Calculated properties

4H-SiC, lanthanum dopant on a carbon site, 4H polytype, hexagonal (h) C site, charge +3, La relaxed off the site, no free-carrier scattering, averaged over directions by PBEsol (partly with r²SCAN force constants) + T-matrix and Boltzmann transport (remark: the same calculation in r2SCAN missed its lab check on dopants that give free carriers; the defect's scattering is probably a little low; from a small supercell, whose images affect the defect strongly) => lattice thermal conductivity κL (300 K, 1e17 defects/cm³) 419 W/mK, lattice thermal conductivity at 300 K for a defect concentration of 1 × 10¹⁸ cm⁻³ 377 W/mK, κph (T = 300 K, n_def = 1 × 10¹⁹ cm⁻³) 243 W/mK, 300 K lattice thermal conductivity at a defect density of 1E20 cm-3 91.2 W/mK
α-Al2O3, palladium dopant on an aluminum site, charge -2, spin 1/2, about C1 symmetry, nucleus: Al with 6 O at 1.82 to 2.07 Å, 2.8 Å from the atom with the most spin by r²SCAN on HSE06 geometries => ²⁷Al nuclear quadrupole coupling constant (NQCC) -3.22 MHz, spin density integrated over the atom's Voronoi cell -0.001 electrons
initially bare bixbyite In2O3(111), after adsorbing 6.8 HCl per nm², 1.78 nm² cell by RPBE//r²SCAN+rVV10 (remark: a rebuilt layer, which a real surface needn't reach) => change in vacuum level on surface modification, aligned to the potential in the slab interior 1.64 eV
first intermediate in the cleavage of the Ga–P bond of the GaP cluster model Ga(OH)2(H2O)-PH2 by H3PO4 in aqueous solution, 1 further explicit water, etchant at 1 mol/L, a path on which the metal first binds the new group; at this point: with the bond whole and a new group other than water on the metal by B3LYP-D4/C-PCM => distance between the central Ga and the leaving P 2.315 Å
gaseous SnCl2(NH3), name: amminedichlorotin by binary-encounter-Bethe (BEB) theory on G0W0 levels//ωB97X-D3(BJ) (remark: not checked against measurements) => electron energy at the peak of the ionisation cross section 62 eV
atomic H on mixed-terminated (Al/Ni) NiAl(110) precovered with 3.2 CH2CHCH2 species per nm², 0.94 nm² cell by rev-vdW-DF2 (remark: the layer rearranges into a lower form than its reference) => q_Bader(ads) -0.44 e, adsorption-induced work function change -0.02 eV, highest harmonic vibrational frequency of the adsorbate 1152 cm-1
a-InGaZnO (In:Ga:Zn = 3:1:2), O atom (bonded to 1 Ga and 3 Zn; 3.06 Å from the defect) at an O vacancy holding two H (charge 0; as two H on metals; the missing O was bonded to 2 In, 1 Ga and 1 Zn; nearest metals In at 2.0 Å, In at 2.2 Å, Ga at 2.3 Å, Zn at 2.8 Å and Ga at 3.3 Å) by r²SCAN (remark: not checked against measurements; a learned potential made the glass; includes a lasting rearrangement of the glass; with the core hole its sign may differ) => initial-state oxygen 1s core-electron binding energy minus its mean value in the film without defects 0.21 eV, O 1s BE shift (initial state only, same atom, defective minus pristine) 0.34 eV
cubic RuSi (space group Pm-3m, #221), yttrium diffusion by exchange with a vacancy, on Si's site, paired with a vacancy of Si, rich limits set by the pure elements or spontaneous vacancies, ignoring other compounds by optB86b-vdW on r²SCAN geometries (remark: the same calculation in r2SCAN missed its lab check; diffusion in real samples may be far faster) => diffusion activation energy at the equilibrium vacancy concentration under Ru-rich conditions 2.39 eV, diffusion activation energy at the equilibrium vacancy concentration under Si-rich conditions 2.99 eV
rhombohedral perovskite LaAlO3, hafnium-nitrogen pair (Hf_{Al}–N_{O}), charge 0, atom: Hf with 1 N at 1.98 Å and 5 O at 2.03 to 2.09 Å, part of the defect by HSE06 ΔSCF on r²SCAN geometries (remark: such values missed their lab check, which had only other elements; the frozen core may make Hf's shifts 10 to 20% too large) => Hf 4f core-level shift with respect to Hf_Al in the +1 charge state -0.89 eV
Ru(acac)2(CO)2(ads) → Ru(acac)2(CO)(ads) + CO(ads) on Al-precovered Ru(0001) (13.2 Al/nm²), 1.59 nm² cell, acac: acetylacetonate by harmonic transition-state theory on r²SCAN+rVV10//rev-vdW-DF2 (remark: the same calculation in rev-vdW-DF2 missed its lab check on clean surfaces' barriers; the barrier may be far too high, as the path may not begin at the reactant's lowest pose; the surface itself rearranges; the search may have missed a lower arrangement of the layer; may be too fast, as any rise to the separated fragments isn't counted) => log10 of the reactive sticking probability at 300 °C 0.0
RhH(CO)4* → Rh(CO)4* + H* on Rh(111) precovered with 6.0 CO/nm², 1.01 nm² cell by harmonic transition-state theory on r²SCAN+rVV10//rev-vdW-DF2 (remark: the same calculation in rev-vdW-DF2 missed its lab check on clean surfaces' barriers; a ligand is bound by another atom than usual; an adsorbed state may be short-lived; it may split as it lands; the layer rearranges into a higher form than its reference, and a lower one may exist; the slab's lower magnetic state isn't used) => log10 k_fwd (s⁻¹) at 200 °C 11.3, log10 k_fwd (s⁻¹) at 300 °C 11.6, log10 k_fwd (s⁻¹) at 400 °C 11.9
bare Ir(111) surface, N atom (bonded to C and W, and to Ir of the surface) of intact adsorbed W(NtBu)2(NMe2)2, coverage 0.63 per nm² by PBEsol ΔSCF on r²SCAN+rVV10 geometries (remark: not checked against measurements) => core-level N 1s binding-energy shift (relative to N bonded to C and W in gaseous W(NtBu)2(NMe2)2, after adding the adsorbate-free surface's work function) 1.10 eV